1. ZrSi2 [Cmcm], interstitial O, most stable site, O next to 1 Si and 1 Zr, O taken from O2 gas: r2SCAN+rVV10 on rescaled r2SCAN geometries (remark: not checked against measurements) solution energy (without zero-point energy) -1.52 eV, solution energy (with zero-point energy from r2SCAN) -1.48 eV
2. C-type yttrium oxide, Ge–H complex (Ge_Y–Hᵢ), charge 0, C1 symmetry, local vibrational mode: the 2nd highest of 3, a bend or wag of H across its bond to O: r2SCAN meta-GGA share of the mode's kinetic energy (on the defect's H) 0.96, share of the mode's kinetic energy (on an O 1.00 Å from the defect's H) 0.03, angle of the motion from a ⟨110⟩ direction (for the defect's H) 16 degrees
3. NiAl [Pm-3m], randomly placed B atoms on Al sites, 6.1 per 100 lattice sites, or 12% of the Al sites: DFT (PBEsol) (remark: many defects may have changed form on relaxing) root-mean-square displacement of the atoms from their lattice sites 0.27 Å, largest principal strain against the perfect crystal at equal volume (in any cell, uncertain by up to 2 points) 0.7 %
4. m-hafnium oxide, vanadium at the Hf position, charge -1, spin 1, about C1 symmetry, nucleus: Hf with 7 O at 2.07 to 2.26 Å, 3.39 Å from the atom with the most spin, mean of 2 alike: HSE06 hybrid DFT (remark: hardly checked against measurements for such a metal; the isotropic part lacks core polarization) principal ¹⁷⁷Hf hyperfine value (smallest in size) 3.14 MHz, principal ¹⁷⁷Hf hyperfine value (middle in size) 3.36 MHz, principal ¹⁷⁷Hf hyperfine value (largest in size) 3.74 MHz
5. hydroxylated h-La₂O₃(0001) with 10.0 OH nm⁻², surface O atom (bonded to H and 2 La, and to Zr of the adsorbate; donating an H bond to O; 0.1 Å above the adsorbate-free surface's top heavy atom) beside the adsorbed product of the step O-H* + Zr(NEtMe)4 → O-Zr(NEtMe)3* + HNEtMe, θ = 0.83 nm⁻²: r2SCAN ΔSCF on r2SCAN+rVV10 geometries (remark: its lab check passed, but had no case like this; one of several forms of this termination; the surface is metastable, as it has a lower form; the substrate's O line converged slowly; the product may have lower forms) initial-state part of the O 1s shift (relative to the substrate's own line) 1.40 eV
6. SiH₂I₂* → SiH₂I* + I* on the Si-terminated NiSi₂(111) surface with 1.7 PF₃/nm² preadsorbed, slab area 1.15 × 10⁻¹⁴ cm² per cell: harmonic transition-state theory on RPBE//rev-vdW-DF2 (remark: an adsorbed state may be short-lived; only an estimate, as no saddle converged) log10 of the backward rate constant in s⁻¹ (300 °C, per site at unit coverages) -0.9
7. bare TiN(100), surface Ti atom (bonded to 5 N, and to F of the adsorbate; 0.1 Å below the adsorbate-free surface's top heavy atom; one of 2 alike) beside intact adsorbed CF2, coverage 0.86 per nm²: RPBE ΔSCF on r2SCAN+rVV10 geometries (remark: its lab check passed, but had no case like this) core-level Ti 2p3/2 binding-energy shift (relative to the substrate's own line) 0.03 eV
8. subsurface H interstitial in W(110), hydrogen overlayer of 10.5 atoms/nm² (6 per cell), most loosely bound atom at its most stable interstitial site within a depth of 2.15 Å, others left adsorbed: rev-vdW-DF2 vibrational frequency of H in the fixed host (lowest of three modes) 949 cm⁻¹, vibrational frequency of H in the fixed host (middle of three modes) 1396 cm⁻¹, vibrational frequency of H in the fixed host (highest of three modes) 1578 cm⁻¹
9. an N vacancy with added O near the interface of pseudomorphic Al0.25Ga0.75N on GaN(0001), 1.0 Å into the Al0.25Ga0.75N from interface 1, the Ga face, (0001), of GaN against Al0.25Ga0.75N: r2SCAN meta-GGA (remark: one site in one model; not checked against measurements) passivation reaction energy (negative if exothermic) exchanging atoms with O2 molecules (Fermi level at mid-gap of GaN) -5.36 eV, passivation reaction energy (negative if exothermic) from H2O, releasing H2 (Fermi level at mid-gap of GaN) -2.88 eV
10. bixbyite In2O3 [Ia-3], Cr on In's site, charge +2, spin 1/2, on the In site with 6 O at a mean 2.19 Å, about C2 symmetry, nucleus: O with 1 Cr at 1.82 Å and 3 In at 2.32 to 2.36 Å, 1.82 Å from the atom with the most spin, mean of 2 alike: PBEsol on HSE06 geometries isotropic ¹⁷O hyperfine coupling a 0.00 MHz, axial ¹⁷O hyperfine coupling b (A∥ = a + 2b) -8.68 MHz, net spin on the atom (in its Voronoi cell) 0.034 electrons
11. TiO₂ (titanium dioxide) [I4₁/amd, tetragonal], anatase, [010] shear on (001) under otherwise stress-free conditions: r2SCAN meta-GGA (remark: past the first instability in r2SCAN) strain energy (at 21% shear strain) 59.1 meV/atom, strain energy (at 24.5% shear strain) 74.3 meV/atom, strain energy (at 26.2% shear strain) 82.0 meV/atom, strain energy (at 28% shear strain) 89.0 meV/atom
12. amorphous In-Ga-O with In:Ga = 1:1, O atom (bonded to 2 In and 1 Ga; to 3 In and 1 Ga without the defect; 2.88 Å from the defect) at an O vacancy holding one H (charge -1; as H on metal; the missing O was bonded to 1 In and 2 Ga; nearest metals Ga at 1.7 Å, In at 2.0 Å, Ga at 3.0 Å, Ga at 3.5 Å and Ga at 3.5 Å): r2SCAN meta-GGA (remark: such values missed their lab check; a learned potential made the glass; it may ionize in a larger cell; metals trap two of the electrons, and in HSE06 such forms are almost never as stable as charge +1; includes a lasting rearrangement of the glass) quadrupole coupling C_Q of ¹⁷O 2.83 MHz, field-gradient asymmetry η 0.14
13. β-Si₃N₄(0001) surface terminated with 6.0 NH₂ and 6.0 NH per nm², band of the umbrella of CH3 bonded to N (2 modes per cell) at the reacting site before the step N-Hf(NH2)(NEtMe)2* + NH3 → N-Hf(NH2)2(NEtMe)* + HNEtMe (earlier: Hf(NEtMe)4 binds at N-H and loses NEtMe as HNEtMe, then NH3 replaces the grafted group's NEtMe with NH2, releasing HNEtMe), computational cell 1.5 nm² in area: rev-vdW-DF2 (remark: such values missed their lab check in r2SCAN+rVV10) harmonic wavenumber (intensity-weighted mean) 1395 cm-1
14. amorphous In-Zn-O with In:Zn = 1:2, O atom (bonded to 1 In and 3 Zn; 2.74 Å from the defect) at interstitial H (charge -1; as a hydroxyl; nearest metals Zn at 2.3 Å, Zn at 2.4 Å, In at 2.8 Å, Zn at 3.0 Å and In at 3.0 Å): LAK on r2SCAN geometries (remark: such values missed their lab check; a learned potential made the glass; it may ionize in a larger cell; metals trap two of the electrons, and in HSE06 such forms are almost never as stable as charge +1) quadrupole coupling C_Q of ¹⁷O 2.70 MHz
15. hydroxylated (101) face of α-cristobalite SiO₂ with 4.9 OH nm⁻² present as single silanols, band of the O-C stretch of CH3 bonded to O (the 3rd highest in wavenumber of 3 such; one mode per cell) at the reacting site before the step O-Hf(OMe)3* + H2S → O-Hf(OMe)2(SH)* + MeOH (earlier: Hf(OMe)4 monomer binds at O-H and loses OMe as MeOH), computational cell 1.6 nm² in area: rev-vdW-DF2 mean length of the stretching bonds 1.431 Å
16. gaseous CoCp(CO)(NCMe)⁺, doublet, cation of: (acetonitrile)(carbonyl)(cyclopentadienyl)cobalt: ωB97X-D3(BJ) shortest Co-C distance (center to ligand) 1.849 Å, longest Co-C distance (center to ligand) 2.136 Å, Co-N distance 1.916 Å, C-Co-Cp angle 126 degrees, C-Co-N angle 99 degrees, Cp-Co-N angle 132 degrees
17. GaAs (gallium arsenide), S–vacancy complex (S_As–Vac_Ga), lowest formation energy configuration for each q: HSE06 hybrid DFT change in formation energy at a hydrostatic volume change of -1.5% (charge -1, Fermi level at the valence band top) -114 meV, change in formation energy at a hydrostatic volume change of +1.5% (charge -1, Fermi level at the valence band top) 92 meV, change in formation energy at +2% biaxial strain in the (001) plane in the most favourable orientation (charge -1, Fermi level at the valence band top) -64 meV, change in formation energy at -1% strain under uniaxial stress along [110] in the most favourable orientation (charge -1, Fermi level at the valence band top) -148 meV, change in formation energy at +1% strain under uniaxial stress along [110] in the most favourable orientation (charge -1, Fermi level at the valence band top) -24 meV
18. ordered In₀.₂₅Al₀.₇₅P [P4̄3m, cubic], Sb at the In position (Sb_In), ordered alloy: r2SCAN with HSE06 band edges (remark: a charge may not be stable; the host's gap may be too narrow) transition level above valence band (0/-1) 2.40 eV, transition level below conduction band (0/-1) 0.01 eV
19. regular arsenic-arsenic bond near the interface of Al₂O₃ with the arsenic-terminated (001) face of In₀.₅Ga₀.₅As, 1.2 Å into the In0.5Ga0.5As from interface 1, the upper As-terminated (001) face of In0.5Ga0.5As against Al2O3, total charge 0, reaction: among the atoms of As-As + HCl, a step that breaks As-As and As-H and forms As-As and As-H: r2SCAN meta-GGA (remark: one path at one site in one model; not checked against measurements) reaction energy (final less initial state) -0.77 eV
20. gaseous ZnH(iPr), name: hydrido(isopropyl)zinc: G0W0@ωB97X-D3(BJ)//ωB97X-D3(BJ) (remark: not checked against measurements) binding energy of occupied level 8 (counted from the highest, with levels of like energy grouped) 16.8 eV, binding energy of occupied level 9 (counted from the highest, with levels of like energy grouped) 16.9 eV, binding energy of occupied level 10 (counted from the highest, with levels of like energy grouped) 19.0 eV, binding energy of occupied level 11 (counted from the highest, with levels of like energy grouped) 22.2 eV, binding energy of occupied level 12 (counted from the highest, with levels of like energy grouped) 24.5 eV
21. the reaction SiH3N(CH3)2* → N(CH3)2* + SiH3* on Si-terminated MnP-type RhSi(011) (axes b < a < c) precovered with 3.8 CH2CHCH2 per nm², 1.58 nm² cell: optB88-vdW//rev-vdW-DF2 (remark: the same calculation in rev-vdW-DF2 missed its lab check on clean surfaces' barriers; the layer has a lower arrangement that the search missed; the layer rearranges into a higher form than its reference, and a lower one may exist; only an estimate, as no saddle converged) energy of the transition state less that on the clean surface, both relative to the gas 0.49 eV
22. N₂ adsorbed on the Rh(211) surface precovered with 9.4 × 10^14 NH/cm², slab area 1.07 × 10⁻¹⁴ cm² per cell: RPBE//rev-vdW-DF2 (remark: the same calculation in rev-vdW-DF2 missed its lab check on clean surfaces) adsorption energy (negative if bound) 0.12 eV, change in adsorption energy from the clean surface (positive if weaker) 0.59 eV
23. wurtzite-phase ZnO (0001) layer between two grounded O-terminated IrO₂ (101) contacts, 8 cation planes thick, rutile IrO2 strained to fit the film, abrupt single-domain model: RPBE on r2SCAN+rVV10 geometries (remark: not checked against measurements; sensitive to spin; a band edge is near the Fermi level in r2SCAN+rVV10, so carriers may spill into the film) out-of-plane electric field in the film (negative if it opposes the polarization) -3.5 MV/cm
24. the gas-phase dissociative ionization e⁻ + HfCl2(NMe2) → HfCl2 + NMe2⁺ (rearranged) + 2 e⁻: PBE0-D3(BJ)//ωB97X-D3(BJ) (remark: not checked against measurements) thermochemical threshold energy at 0 K 9.99 eV
25. TaAl₃ (tantalum trialuminide) [I4/mmm, tetragonal], D0_22, uniaxial-strain loading perpendicular to (110), no lateral relaxation: r2SCAN meta-GGA lowest phonon frequency (over a small supercell's wavevectors without the translations, negative if imaginary, at 18% tensile strain) 1.65 THz
26. a Ga vacancy near the interface of HfO2 on GaN(0001), 0.9 Å into the GaN from interface 1, the Ga face, (0001), of GaN against HfO2, at a site bonded to 3 N + 1 O, Fermi level at the VBM of GaN, against α-Ga: HSE06 hybrid DFT (remark: one site in one model; the defect moves or rebonds away from this site; includes a wider rearrangement of the stack; not converged with the cell's size; a hybrid's energy for a metal is a doubtful reference; not checked against measurements) formation energy (charge +4) -0.17 eV, formation energy (charge +3) 0.62 eV, formation energy (charge +1) 4.36 eV
27. substitutional Mg on the Si site at the Si-terminated CoSi₂(111)/N-terminated WC-type TaN(0001) coincidence interface, solute replacing Si, d = 0.5 Å from the interface plane, solute density 1/0.86 nm⁻², coincidence cell 7:12, twist 10.9°, ε(TaN) = -2.2%, -2.2%: r2SCAN meta-GGA (remark: not checked against measurements; an idealized interface, with no sites tried inside the TaN; a lower structure may exist; the clean interface may be only metastable) segregation energy from a substitutional site in bulk CoSi2 (negative if bound) -1.23 eV
28. wurtzite AlN [P63mc], Hf on Al's site next to interstitial N, charge +1, C1 but nearly Cs symmetry, local vibrational mode: the only one, mainly a stretch of N-N: PBEsol at r2SCAN's lattice (remark: the structure changed as it relaxed) harmonic wavenumber 1262 cm-1
29. Ni(C₂H₅)Cl* on Al-terminated Ni₂Al₃(101̄1): RPBE//rev-vdW-DF2 (remark: the same calculation in rev-vdW-DF2 missed its lab check) formation energy (against Ni(s), CH4(g), HCl(g) and H2(g)) -0.62 eV
30. the gas-phase dissociative ionization e⁻ + BCpMe2 → BCpMe⁺ + CH3 + 2 e⁻: PBE0-D3(BJ)//ωB97X-D3(BJ) (remark: not checked against measurements) thermochemical threshold energy at 0 K 8.38 eV
31. amorphous In-Zn-O with In:Zn = 5:1, In atom (bonded to 6 O; 2.51 Å from the defect) at interstitial H (charge -1; as H on metal; nearest metals In at 1.8 Å, In at 2.3 Å, In at 2.5 Å, In at 3.1 Å and In at 3.1 Å): r2SCAN meta-GGA (remark: not checked against measurements; a learned potential made the glass; usually not the lowest form at this charge; includes a lasting rearrangement of the glass; without the cell's charged background, about 0.2 eV higher per unit of positive charge; with the core hole its sign may differ) initial-state In 1s binding-energy shift (relative to its element's mean in the defect-free film) -0.10 eV, initial-state In 1s binding-energy shift (relative to the same atom without the defect) -0.28 eV
32. 3C-silicon carbide [F4̄3m, cubic], Mn at an interstitial site (Mnᵢ), 1 × 10^20 defects per cm^3, each with charge +2 and 5 unpaired electrons, no phonon scattering by free carriers: HSE06 (partly with r2SCAN force constants) + T-matrix and Boltzmann transport (remark: the same calculation in r2SCAN missed its lab check on dopants that give free carriers; the defect's scattering is probably a little low; leaves out scattering by the defect's spin or reorientation; may not be converged in the phonon mesh) reduction of the lattice thermal conductivity at 300 K 58 %, added thermal resistivity at 300 K 2.6 m K/kW